Calculated properties

When La3LuO6 [P3m1] is calculated with HSE06, the lattice parameter a is 3.844 Å, the lattice parameter c is 12.08 Å, the ρ_calc is 7.387 g/cc and the nearest-neighbor distance averaged over all atoms is 2.351 Å.